Relaxed structures from a DFT study of interstitial H in CaF2 (Fm-3m)

They can include metastable forms, forms that only their symmetry keeps from distorting, and reference structures, such as a clean host or a free molecule. Many lattices were held, and may come from another functional. Learned potentials proposed many of the starting structures, and made any amorphous part.

A supercell with the defect (24 Ca, 48 F and 1 H atoms, charge +1), relaxed in r2SCAN:
73
Lattice="2.7193 5.4386 8.1578 -5.4386 -2.7193 8.1578 10.8771 -2.7193 2.7193" pbc="T T T"
Ca 2.716 0.026 2.767
F 1.347 -1.35 4.08
F 4.093 -1.366 4.078
F 6.805 -1.369 4.079
F 9.522 -1.374 4.08
F -1.366 -1.349 4.079
F 1.353 1.383 4.095
F 4.073 1.364 4.229
Ca 8.158 -2.719 5.438
Ca -0.032 0.014 5.427
Ca 5.48 -0.04 5.423
Ca 2.667 2.773 5.43
F 1.295 -1.426 6.76
F 9.502 -1.356 6.797
F -1.377 -1.344 6.819
F 4.024 -1.321 6.789
F 6.785 -1.342 6.8
F 1.393 1.314 6.806
F 6.759 1.415 6.788
F 4.079 1.365 7.031
Ca -5.429 -2.719 8.161
Ca 0 -2.719 8.157
Ca 5.43 -2.717 8.154
Ca 2.499 -0.219 8.159
Ca -2.713 -0.005 8.172
Ca 8.157 0.011 8.154
H 4.079 1.361 8.156
Ca 0.001 2.711 8.161
Ca 5.659 2.94 8.157
F 4.079 1.358 9.282
F 1.378 -4.093 9.496
F 4.086 -4.074 9.513
F 6.792 -4.081 9.521
F -4.082 -1.382 9.529
F 6.795 -1.356 9.512
F 9.525 -1.35 9.521
F 4.036 -1.324 9.509
F 1.399 1.307 9.527
F -1.338 1.363 9.529
F 6.766 1.407 9.509
F 9.511 1.352 9.514
F 12.241 1.359 9.523
F 4.135 4.042 9.527
F 1.375 4.063 9.515
F 1.291 -1.427 9.556
F -1.373 -1.342 9.575
F 6.864 4.148 9.555
Ca 2.732 -2.751 10.889
Ca 5.491 -0.051 10.885
Ca -0.024 0.004 10.925
Ca 8.19 2.708 10.888
Ca 2.679 2.761 10.892
F 4.085 1.357 12.086
F 1.37 -1.371 12.235
F 4.098 -1.369 12.22
F 6.814 -1.371 12.241
F 6.806 1.34 12.22
F 1.349 1.372 12.238
F 9.535 1.359 12.237
F -1.379 1.37 12.253
Ca 2.744 -0.003 13.548
Ca 5.443 2.696 13.548
Ca 5.432 -2.725 13.596
Ca 8.165 0.008 13.596
Ca -0.012 2.753 13.584
F 4.058 -1.36 14.944
F 4.094 1.344 14.897
F 1.43 1.429 14.917
F 6.802 1.385 14.944
F 6.783 -1.345 14.952
F -1.315 1.327 14.964
F 9.514 1.374 14.955
Ca 5.433 0.007 16.301

A supercell with the defect (24 Ca, 48 F and 1 H atoms, charge +1), relaxed in HSE06:
73
Lattice="2.7193 5.4386 8.1578 -5.4386 -2.7193 8.1578 10.8771 -2.7193 2.7193" pbc="T T T"
Ca 2.716 0.025 2.769
F -1.368 -1.351 4.079
F 4.092 -1.368 4.077
F 6.807 -1.366 4.078
F 9.521 -1.374 4.079
F 1.347 -1.35 4.08
F 1.351 1.381 4.095
F 4.074 1.365 4.236
Ca 8.158 -2.718 5.438
Ca -0.032 0.014 5.427
Ca 5.48 -0.04 5.423
Ca 2.667 2.774 5.43
F 1.293 -1.428 6.761
F 9.501 -1.357 6.797
F -1.376 -1.341 6.821
F 4.023 -1.318 6.788
F 6.781 -1.342 6.8
F 1.395 1.314 6.806
F 6.759 1.417 6.788
F 4.078 1.363 7.039
Ca -5.428 -2.719 8.161
Ca 0 -2.718 8.157
Ca 5.429 -2.717 8.154
Ca 2.497 -0.222 8.158
Ca -2.713 -0.005 8.173
Ca 8.157 0.011 8.154
H 4.08 1.36 8.156
Ca 0.002 2.711 8.162
Ca 5.661 2.943 8.157
F 4.081 1.356 9.275
F 1.377 -4.095 9.494
F 4.087 -4.073 9.513
F 6.791 -4.084 9.521
F -4.081 -1.383 9.53
F 6.795 -1.353 9.511
F 4.033 -1.326 9.508
F 9.524 -1.35 9.521
F 1.4 1.305 9.528
F -1.335 1.363 9.53
F 6.764 1.409 9.509
F 9.513 1.353 9.513
F 12.241 1.356 9.524
F 4.135 4.039 9.526
F 1.377 4.064 9.516
F 1.291 -1.426 9.554
F -1.376 -1.342 9.58
F 6.866 4.149 9.554
Ca 2.732 -2.751 10.888
Ca 5.492 -0.052 10.885
Ca -0.024 0.005 10.927
Ca 8.191 2.707 10.888
Ca 2.679 2.761 10.892
F 4.085 1.356 12.08
F 1.369 -1.371 12.234
F 4.1 -1.367 12.22
F 6.813 -1.374 12.241
F 6.808 1.339 12.22
F 1.352 1.373 12.238
F 9.534 1.358 12.237
F -1.38 1.371 12.253
Ca 2.744 -0.002 13.546
Ca 5.443 2.696 13.547
Ca 5.432 -2.725 13.596
Ca 8.165 0.008 13.596
Ca -0.012 2.753 13.584
F 4.055 -1.362 14.943
F 4.096 1.344 14.893
F 1.429 1.429 14.918
F 6.802 1.387 14.943
F 6.784 -1.343 14.952
F -1.313 1.326 14.964
F 9.516 1.377 14.954
Ca 5.433 0.008 16.3

A supercell with the defect (24 Ca, 48 F and 1 H atoms, charge +1), relaxed in PBEsol:
73
Lattice="2.7193 5.4386 8.1578 -5.4386 -2.7193 8.1578 10.8771 -2.7193 2.7193" pbc="T T T"
Ca 2.714 0.026 2.768
F -1.368 -1.35 4.079
F 4.092 -1.368 4.075
F 6.807 -1.367 4.078
F 9.52 -1.374 4.079
F 1.347 -1.349 4.082
F 1.351 1.382 4.094
F 4.074 1.366 4.23
Ca 8.158 -2.718 5.438
Ca -0.033 0.016 5.428
Ca 5.482 -0.042 5.419
Ca 2.664 2.777 5.426
F 1.293 -1.428 6.763
F 9.502 -1.357 6.797
F -1.376 -1.341 6.82
F 4.024 -1.321 6.787
F 6.782 -1.342 6.798
F 1.391 1.314 6.806
F 6.762 1.417 6.788
F 4.077 1.365 7.024
Ca -5.428 -2.719 8.161
Ca 0 -2.718 8.157
Ca 5.429 -2.718 8.154
Ca 2.495 -0.223 8.158
Ca -2.712 -0.006 8.172
Ca 8.158 0.011 8.154
H 4.079 1.361 8.156
Ca 0.001 2.71 8.161
Ca 5.663 2.944 8.157
F 4.081 1.357 9.288
F 1.377 -4.095 9.494
F 4.088 -4.074 9.514
F 6.791 -4.081 9.521
F -4.082 -1.381 9.53
F 6.794 -1.354 9.512
F 9.522 -1.35 9.521
F 4.032 -1.329 9.509
F 1.396 1.305 9.528
F -1.337 1.364 9.53
F 6.768 1.407 9.51
F 9.514 1.353 9.514
F 12.242 1.356 9.523
F 4.135 4.043 9.527
F 1.376 4.064 9.517
F 1.29 -1.426 9.553
F -1.377 -1.342 9.578
F 6.867 4.148 9.552
Ca 2.734 -2.752 10.887
Ca 5.495 -0.055 10.889
Ca -0.025 0.006 10.926
Ca 8.192 2.706 10.888
Ca 2.676 2.763 10.896
F 4.085 1.355 12.085
F 1.369 -1.372 12.233
F 4.1 -1.368 12.221
F 6.812 -1.373 12.241
F 6.809 1.34 12.222
F 1.351 1.373 12.24
F 9.534 1.358 12.237
F -1.38 1.371 12.252
Ca 2.745 -0.004 13.547
Ca 5.444 2.695 13.547
Ca 5.431 -2.726 13.596
Ca 8.166 0.009 13.596
Ca -0.014 2.754 13.585
F 4.057 -1.362 14.943
F 4.097 1.343 14.895
F 1.429 1.429 14.92
F 6.803 1.384 14.944
F 6.785 -1.344 14.952
F -1.313 1.331 14.963
F 9.516 1.377 14.955
Ca 5.432 0.008 16.301

A supercell with the defect (24 Ca, 48 F and 1 H atoms, charge +1), relaxed in RPBE:
73
Lattice="2.7193 5.4386 8.1578 -5.4386 -2.7193 8.1578 10.8771 -2.7193 2.7193" pbc="T T T"
Ca 0.012 -0.001 0.003
Ca 2.716 0.027 2.771
F -1.368 -1.35 4.079
F 4.092 -1.367 4.077
F 6.807 -1.368 4.078
F 9.522 -1.376 4.079
F 1.347 -1.349 4.08
F 1.35 1.382 4.096
F 4.074 1.367 4.236
Ca 8.158 -2.718 5.438
Ca -0.033 0.016 5.427
Ca 5.479 -0.039 5.425
Ca 2.667 2.774 5.433
F 1.292 -1.429 6.755
F 9.501 -1.354 6.797
F -1.377 -1.341 6.822
F 4.025 -1.318 6.787
F 6.783 -1.343 6.8
F 1.394 1.316 6.806
F 6.76 1.416 6.788
F 4.077 1.365 7.025
Ca 0 -2.718 8.157
Ca 5.428 -2.716 8.154
Ca 2.496 -0.223 8.158
Ca -2.713 -0.005 8.173
Ca 8.156 0.012 8.154
H 4.079 1.361 8.156
Ca 0.003 2.709 8.162
Ca 5.663 2.944 8.158
F 4.082 1.357 9.288
F 1.377 -4.096 9.493
F 4.088 -4.074 9.513
F 6.79 -4.082 9.522
F -4.081 -1.383 9.531
F 6.796 -1.356 9.51
F 4.035 -1.325 9.509
F 9.523 -1.35 9.522
F 1.399 1.306 9.528
F -1.335 1.363 9.53
F 6.764 1.405 9.51
F 9.513 1.352 9.513
F 12.24 1.358 9.524
F 4.134 4.04 9.528
F 1.376 4.064 9.515
F 1.289 -1.426 9.56
F -1.376 -1.342 9.58
F 6.867 4.149 9.56
Ca 2.734 -2.752 10.888
Ca 5.492 -0.052 10.882
Ca -0.026 0.005 10.929
Ca 8.192 2.705 10.889
Ca 2.68 2.76 10.89
F 4.085 1.355 12.079
F 1.369 -1.372 12.235
F 4.1 -1.368 12.219
F 6.813 -1.374 12.242
F 6.809 1.339 12.219
F 1.351 1.373 12.237
F 9.535 1.356 12.237
F -1.381 1.371 12.254
Ca 2.745 -0.003 13.544
Ca 5.443 2.695 13.544
Ca 5.432 -2.725 13.596
Ca 8.165 0.008 13.596
Ca -0.014 2.755 13.584
F 4.055 -1.361 14.942
F 4.096 1.344 14.893
F 1.43 1.43 14.912
F 6.801 1.386 14.943
F 6.784 -1.343 14.951
F -1.315 1.327 14.963
F 9.514 1.378 14.954
Ca 5.433 0.007 16.3
